First-principles data

Q: What does HISS give for C on O's site next to La on Hf's site in monoclinic HfO2 (space group P21/c) (on the O site with 3 Hf neighbours at a mean 2.08 Å, net spin 2 μB at charge +1 and 1 μB at charge 0, in a metastable form at charge 0) (remark: it has rearranged away from the named sites; one charge is never the lowest (negative U); the host also self-traps holes; such values missed their lab check)?
A: The vertical PL energy, valence band hole captured by the defect at q = 0 is 2.36 eV and the E_opt (vertical), hole photoionization to the valence band from charge +1 is 4.88 eV.

Q: What does HISS give for C_O in HfZrO4 (space group Pc, monoclinic) (at an O site coordinated by 1 Hf and 2 Zr (mean distance 2.11 Å), magnetic moment 1 μB in charge state +1 and 0 μB in charge state 0, metastable configuration in charge state +1) (remark: one charge is never the lowest (negative U); the host also self-traps holes; such values missed their lab check)?
A: The vertical PL energy, valence band hole captured by the defect at q = 0 is 2.49 eV and the E_opt (vertical), hole photoionization to the valence band from charge +1 is 4.80 eV.

Q: What does HSE06 hybrid DFT give for Sb_Y in C-type Y2O3 (Y site with O coordination number 6 and average bond distance 2.28 Å, supercell moment 1 μB for charge +1, 0 μB for charge 0) (remark: one charge is never the lowest (negative U); such energies were too low in their lab check)?
A: The photon energy of vertical emission on electron capture at charge +1, if radiative is 1.59 eV and the vertical photoionization energy for electron emission from charge state 0 is 4.39 eV.

Task: estimate the r2SCAN meta-GGA result for Co_Ti in anatase (TiO2) (spin state with total moment 3 μB for defect charge 0 and 4 μB for defect charge -1, metastable form of the defect at charge 0) (remark: the same atoms are lower as another defect; a lower electronic state was found; such energies were too low in their lab check).
Answer: photon energy of vertical emission on electron capture at charge 0, if radiative 0.67 eV

Task: estimate the HISS result for V_O-C_O in alpha-quartz SiO2 (space group P3_221, trigonal) (spin state with total moment 1 μB for defect charge +3 and 0 μB for defect charge +2, metastable form of the defect at charge +2) (remark: one charge is never the lowest (negative U); a lower electronic state was found; the pair isn't bound at some charges; an unsure charge correction; such values missed their lab check).
Answer: photon energy of vertical emission on electron capture at charge +3, if radiative 3.82 eV, vertical photoionization energy for electron emission from charge state +2 8.56 eV, vertical PL energy, valence band hole captured by the defect at q = +2 0.41 eV and E_opt (vertical), hole photoionization to the valence band from charge +3 5.16 eV

Task: estimate the HSE06 hybrid DFT result for N on O's site in alpha-Al2O3 (space group R-3c) (net spin 0 μB at charge +3 and 1 μB at charge +2) (remark: it has rearranged away from the named sites; a lower electronic state was found; such energies were too low in their lab check).
Answer: photon energy of vertical emission on electron capture at charge +3, if radiative 1.93 eV and E_opt (vertical), hole photoionization to the valence band from charge +3 6.19 eV

Q: What does HSE06 hybrid DFT give for Cr_Al in wurtzite AlN (space group P6_3mc, hexagonal) (total spin moment of 2 μB in the +1 charge state and 3 μB in the 0 charge state) (remark: such energies were too low in their lab check)?
A: The photon energy of vertical emission on electron capture at charge +1, if radiative is 2.21 eV, the vertical photoionization energy for electron emission from charge state 0 is 3.98 eV, the vertical PL energy, valence band hole captured by the defect at q = 0 is 1.61 eV and the E_opt (vertical), hole photoionization to the valence band from charge +1 is 3.39 eV.

Q: What does HSE06 hybrid DFT give for Pd on Zr's site in monoclinic ZrO2 (space group P21/c) (net spin 0 μB at charge -2 and 1 μB at charge -3) (remark: the host also self-traps holes; such energies were too low in their lab check)?
A: The vertical PL energy, valence band hole captured by the defect at q = -3 is 2.88 eV.

Task: estimate the DD-r2SCAN result for S_Ge-C_Ge in diamond-cubic Ge (total spin moment of 1 μB in the +1 charge state and 0 μB in the 0 charge state) (remark: such values missed their lab check).
Answer: photon energy of vertical emission on electron capture at charge +1, if radiative 0.36 eV, vertical photoionization energy for electron emission from charge state 0 0.56 eV, vertical PL energy, valence band hole captured by the defect at q = 0 0.15 eV and E_opt (vertical), hole photoionization to the valence band from charge +1 0.34 eV

Task: estimate the DD-r2SCAN result for Rh_Ge in rutile GeO2 (space group P4_2/mnm, tetragonal) (total spin moment of 1 μB in the 0 charge state and 0 μB in the -1 charge state) (remark: such values missed their lab check).
Answer: photon energy of vertical emission on electron capture at charge 0, if radiative 1.81 eV, vertical photoionization energy for electron emission from charge state -1 3.35 eV, vertical PL energy, valence band hole captured by the defect at q = -1 1.65 eV and E_opt (vertical), hole photoionization to the valence band from charge 0 3.19 eV

Task: estimate the HISS result for B on C's site next to a vacancy of C in 4H-SiC (space group P63mc) (on the quasi-cubic site of C and the quasi-cubic site of C, net spin 1 μB at charge 0 and 0 μB at charge -1) (remark: such values missed their lab check).
Answer: photon energy of vertical emission on electron capture at charge 0, if radiative 0.58 eV, vertical photoionization energy for electron emission from charge state -1 2.13 eV, vertical PL energy, valence band hole captured by the defect at q = -1 1.55 eV and E_opt (vertical), hole photoionization to the valence band from charge 0 3.11 eV

Task: estimate the HISS result for Si_i-Bi_Si in diamond cubic Si (spin state with total moment 0 μB for defect charge +1 and 1 μB for defect charge 0, metastable form of the defect at charge 0) (remark: such values missed their lab check).
Answer: photon energy of vertical emission on electron capture at charge +1, if radiative 0.16 eV, vertical photoionization energy for electron emission from charge state 0 0.31 eV, vertical PL energy, valence band hole captured by the defect at q = 0 1.11 eV and E_opt (vertical), hole photoionization to the valence band from charge +1 1.26 eV

Task: estimate the DD-r2SCAN result for V_O-Ca_Ga in beta-Ga2O3 (space group C2/m, monoclinic) (O site: 3-fold Ga coordination, mean distance 1.91 Å, Ga site: 6-fold O coordination, mean distance 2.00 Å, net moment 1 μB (q = 0) and 0 μB (q = -1), metastable geometry for q = -1) (remark: one charge is never the lowest (negative U); the host also self-traps holes; such values missed their lab check).
Answer: vertical PL energy, valence band hole captured by the defect at q = -1 2.58 eV and E_opt (vertical), hole photoionization to the valence band from charge 0 5.32 eV

Q: What does HISS give for Sb_La in hexagonal La2O3 (space group P-3m1, trigonal) (spin state with total moment 1 μB for defect charge -1 and 0 μB for defect charge -2, metastable form of the defect at charge -2) (remark: one charge is never the lowest (negative U); such values missed their lab check)?
A: The photon energy of vertical emission on electron capture at charge -1, if radiative is 0.17 eV and the vertical photoionization energy for electron emission from charge state -2 is 2.80 eV.

Q: What does DD-r2SCAN give for B on Si's site next to C on Si's site in β-Si3N4 (space group P63/m) (net spin 2 μB at charge +1 and 1 μB at charge 0, in a metastable form at charge 0) (remark: such values missed their lab check)?
A: The photon energy of vertical emission on electron capture at charge +1, if radiative is 4.38 eV, the vertical photoionization energy for electron emission from charge state 0 is 6.55 eV, the vertical PL energy, valence band hole captured by the defect at q = 0 is 0.40 eV and the E_opt (vertical), hole photoionization to the valence band from charge +1 is 2.57 eV.

Task: estimate the HISS result for H_i-As_Ga in zincblende GaAs (space group F-43m, cubic) (total spin moment of 1 μB in the 0 charge state and 0 μB in the -1 charge state) (remark: one charge is never the lowest (negative U); such values missed their lab check).
Answer: photon energy of vertical emission on electron capture at charge 0, if radiative 0.32 eV, vertical photoionization energy for electron emission from charge state -1 0.56 eV, vertical PL energy, valence band hole captured by the defect at q = -1 1.16 eV and E_opt (vertical), hole photoionization to the valence band from charge 0 1.40 eV

Q: What does HSE06 hybrid DFT give for Pb on Mg's site in MgO (space group Fm-3m) (net spin 1 μB at charge +1 and 0 μB at charge 0) (remark: such energies were too low in their lab check)?
A: The photon energy of vertical emission on electron capture at charge +1, if radiative is 2.21 eV, the vertical photoionization energy for electron emission from charge state 0 is 4.60 eV, the vertical PL energy, valence band hole captured by the defect at q = 0 is 1.94 eV and the E_opt (vertical), hole photoionization to the valence band from charge +1 is 4.33 eV.

Q: What does HISS give for Li_Ga-Ge_Ga in α-GaN (total spin moment of 1 μB in the 0 charge state and 0 μB in the -1 charge state) (remark: such values missed their lab check)?
A: The photon energy of vertical emission on electron capture at charge 0, if radiative is 1.90 eV, the vertical photoionization energy for electron emission from charge state -1 is 3.67 eV, the vertical PL energy, valence band hole captured by the defect at q = -1 is 0.39 eV and the E_opt (vertical), hole photoionization to the valence band from charge 0 is 2.16 eV.